According to r2SCAN+rVV10, Ni2SbSe2 in #194 has a colour CIELAB (L*) of 76, a colour CIELAB (a*) of 0.00, a colour CIELAB (b*) of -5 and a colour CIELAB (C*) of 5.
At the r2SCAN meta-GGA level, ZrPt2Ag in #123 shows a colour CIELAB (L*) of 78, a colour CIELAB (a*) of -6, a colour CIELAB (b*) of 3 and a colour CIELAB (C*) of 7.
According to r2SCAN meta-GGA, Ca2Zn4Ga3Al in #115 has a colour CIELAB (L*) of 79, a colour CIELAB (a*) of -2, a colour CIELAB (b*) of 2 and a colour CIELAB (C*) of 3.
At the r2SCAN meta-GGA level, La3Pt6Zn2 in #229 shows a colour CIELAB (L*) of 75, a colour CIELAB (a*) of 5, a colour CIELAB (b*) of 4 and a colour CIELAB (C*) of 6.
According to r2SCAN meta-GGA, HfZrAu2Ge4 in #99 has a colour CIELAB (L*) of 81, a colour CIELAB (a*) of 1, a colour CIELAB (b*) of 0.00 and a colour CIELAB (C*) of 1.
According to r2SCAN meta-GGA, YPt2Zn9 in I41/amd has a colour CIELAB (L*) of 82, a colour CIELAB (a*) of 2, a colour CIELAB (b*) of 4 and a colour CIELAB (C*) of 4.
At the r2SCAN meta-GGA level, SrPd2InSn in #129 shows a colour CIELAB (L*) of 85, a colour CIELAB (a*) of -6, a colour CIELAB (b*) of 20 and a colour CIELAB (C*) of 21.
At the r2SCAN meta-GGA level, SrMg6In4 in #187 shows a colour CIELAB (L*) of 87, a colour CIELAB (a*) of 1, a colour CIELAB (b*) of -4 and a colour CIELAB (C*) of 4.
According to r2SCAN meta-GGA, MgNbB4 in Immm has a colour CIELAB (L*) of 75, a colour CIELAB (a*) of 0.00, a colour CIELAB (b*) of 5 and a colour CIELAB (C*) of 5.
At the r2SCAN meta-GGA level, ZrTiPd in #107 shows a colour CIELAB (L*) of 84, a colour CIELAB (a*) of -1, a colour CIELAB (b*) of 2 and a colour CIELAB (C*) of 2.
According to r2SCAN meta-GGA, Sc5HfN5 in #12 has a colour CIELAB (L*) of 63, a colour CIELAB (a*) of 4, a colour CIELAB (b*) of 28 and a colour CIELAB (C*) of 28.
According to r2SCAN meta-GGA, LiPrSn in #186 has a colour CIELAB (L*) of 73, a colour CIELAB (a*) of 3, a colour CIELAB (b*) of 8 and a colour CIELAB (C*) of 8.
According to r2SCAN meta-GGA, BaPd5Ga3 in Cmcm has a colour CIELAB (L*) of 81, a colour CIELAB (a*) of -1, a colour CIELAB (b*) of 4 and a colour CIELAB (C*) of 5.
According to r2SCAN meta-GGA, FeNiRh4Ga2 in #123 has a colour CIELAB (L*) of 81, a colour CIELAB (a*) of -1, a colour CIELAB (b*) of 0.00 and a colour CIELAB (C*) of 1.
According to r2SCAN+rVV10, Y6Te2Se in C2/m has a colour CIELAB (L*) of 74, a colour CIELAB (a*) of -1, a colour CIELAB (b*) of 9 and a colour CIELAB (C*) of 9.
According to r2SCAN meta-GGA, Li3Tl2 in #166 has a colour CIELAB (L*) of 80, a colour CIELAB (a*) of 1, a colour CIELAB (b*) of -3 and a colour CIELAB (C*) of 3.
According to r2SCAN meta-GGA, Y4C5 in Pbam has a colour CIELAB (L*) of 62, a colour CIELAB (a*) of 0.00, a colour CIELAB (b*) of 1 and a colour CIELAB (C*) of 1.
According to r2SCAN meta-GGA, Pd9Au2Sb in P4/mmm has a colour CIELAB (L*) of 83, a colour CIELAB (a*) of 1, a colour CIELAB (b*) of 4 and a colour CIELAB (C*) of 4.
At the r2SCAN meta-GGA level, Zr3Ir2Sn3 in #189 shows a colour CIELAB (L*) of 78, a colour CIELAB (a*) of 0.00, a colour CIELAB (b*) of 0.00 and a colour CIELAB (C*) of 0.00.
According to r2SCAN meta-GGA, Sc2MgHf in P4/mmm has a colour CIELAB (L*) of 81, a colour CIELAB (a*) of -2, a colour CIELAB (b*) of 10 and a colour CIELAB (C*) of 10.
According to r2SCAN meta-GGA, CaPd2P2 in #129 has a colour CIELAB (L*) of 80, a colour CIELAB (a*) of -2, a colour CIELAB (b*) of 25 and a colour CIELAB (C*) of 25.
According to r2SCAN meta-GGA, Th2Re2Si2C in #12 has a colour CIELAB (L*) of 75, a colour CIELAB (a*) of -1, a colour CIELAB (b*) of 0.00 and a colour CIELAB (C*) of 1.
At the r2SCAN+rVV10 level, Pd5AlI2 in #139 shows a colour CIELAB (L*) of 79, a colour CIELAB (a*) of -1, a colour CIELAB (b*) of 7 and a colour CIELAB (C*) of 7.
At the r2SCAN meta-GGA level, Ta2Ga3Al3 in #115 shows a colour CIELAB (L*) of 78, a colour CIELAB (a*) of 1, a colour CIELAB (b*) of -2 and a colour CIELAB (C*) of 3.
According to r2SCAN meta-GGA, Cu2O in Imma has a colour CIELAB (L*) of 63, a colour CIELAB (a*) of -1, a colour CIELAB (b*) of -6 and a colour CIELAB (C*) of 6.
At the r2SCAN meta-GGA level, Nb2Au3 in I4/mmm shows a colour CIELAB (L*) of 80, a colour CIELAB (a*) of -2, a colour CIELAB (b*) of 4 and a colour CIELAB (C*) of 4.
At the r2SCAN meta-GGA level, BaRh5Sb2 in #71 shows a colour CIELAB (L*) of 82, a colour CIELAB (a*) of -1, a colour CIELAB (b*) of 6 and a colour CIELAB (C*) of 6.
According to r2SCAN meta-GGA, Ti4TaCo in Cmmm has a colour CIELAB (L*) of 79, a colour CIELAB (a*) of -1, a colour CIELAB (b*) of 1 and a colour CIELAB (C*) of 2.
At the r2SCAN meta-GGA level, Mg7Sn5 in #12 shows a colour CIELAB (L*) of 80, a colour CIELAB (a*) of 1, a colour CIELAB (b*) of -7 and a colour CIELAB (C*) of 7.
According to r2SCAN meta-GGA, CuAg8Ga2 in #12 has a colour CIELAB (L*) of 89, a colour CIELAB (a*) of 1, a colour CIELAB (b*) of 4 and a colour CIELAB (C*) of 4.
According to r2SCAN meta-GGA, Ta3Al2Si4 in C2 has a colour CIELAB (L*) of 73, a colour CIELAB (a*) of 2, a colour CIELAB (b*) of 0.00 and a colour CIELAB (C*) of 2.
At the r2SCAN meta-GGA level, Tm2Cu2In in P4/mbm shows a colour CIELAB (L*) of 77, a colour CIELAB (a*) of 7, a colour CIELAB (b*) of 6 and a colour CIELAB (C*) of 10.